DFT results

Task: estimate the r2SCAN+rVV10 result for ZrO2 + 12.5 at.% Pr (cation basis), orthorhombic Pbca, antipolar, with 3.12% of O sites empty to balance the dopant charge (stress-free, one quasi-random Zr28Pr4O62 cell).
Answer: mean q_B(Pr) 2.23 e, mean q_B(Zr) 2.68 e and mean q_B(O) -1.35 e